Y-Ni-Ga compound YNiGa (Pnma), Ni(Y) (q = 0), 24-atom cell
functional: r2SCAN
average outward relaxation of the first-neighbor shell around the defect: -0.059 Å
maximum displacement of a host atom from its unrelaxed position: 0.242 Å

CaSb2F12 (P-1)
functional: PET-MAD-S 1.6+D3(BJ) (machine-learned potential)
cell volume per atom: 14.3 Å³ per atom

ScAuSnS2Se (Cmcm), (010) surface, 7.0 Å film
functional: r2SCAN
VBM depth below vacuum: 5.53 eV

MnWN2 (manganese tungsten nitride) (P6_3/mmc), V(Mn) (q = 0), 32-atom cell, from the pure elements
functional: HSE06
remark: doubtful: it includes the strain energy of another functional's geometry
defect formation enthalpy ΔH_f: -1.48 eV

La2RuNi3Si4 (lanthanum ruthenium nickel silicide) (P-4m2), Pd(Ru), 1 in 4
functional: HSE06
substitutional energy: 0.21 eV

GeSiO4 (P-421m), (001) surface, 5.6 Å film
functional: LDA
electron affinity χ: 5.36 eV

InGa6As7 (R3)
functional: LDA
calculated energy of the lowest unoccupied state relative to the highest occupied state: 0.123 eV

In3AlPSb3 (Pmm2), Sb(In) (q = 0) (site 3 of 3), 32-atom cell
functional: r2SCAN
average outward relaxation of the first-neighbor shell around the defect: 0.128 Å
maximum displacement of a host atom from its unrelaxed position: 0.136 Å

BiTeS(0 1 0) (C2/m), 6.4 Å film
functional: PBEsol
mean distance to the closest neighbouring atom: 2.647 Å
vertical distance between the film's topmost and bottommost nuclei: 4.576 Å
smallest interatomic separation: 2.464 Å

HfTa5Mn6 (Cmmm), (010) surface, 19.4 Å film
functional: PBEsol
work function: 4.83 eV

Cd4HgS2Se3 (P1), Se(S) (q = 0) (next to 4 Cd), 30-atom cell, from the pure elements
functional: PBEsol
defect formation enthalpy ΔH_f: 0.15 eV

La2CoSiGe (Cm)
functional: BEEF-vdW
remark: doubtful: it includes the strain energy of another functional's geometry
formation energy referenced to the C2/m phases of La2CoGe2 and La2CoSi2: 2.391 meV atom⁻¹